{"formula": "cubic BP", "case": "C-for-P substitution, charge state -1", "xc": "DFT-HSE06", "remark": "from a small supercell, whose images affect the defect strongly", "onsite force constant Φii of the carbon atom along any direction [eV/Å²]": 22.1}